Calculated properties

[r2SCAN+U] MnCrF5 (space group C2/c, monoclinic) (remark: without LO-TO splitting): highest Γ-point phonon frequency = 625 cm-1
[r2SCAN+U] Ca2CrNbO6 (space group P21/c, monoclinic) (remark: without LO-TO splitting): highest Γ-point phonon frequency = 805 cm-1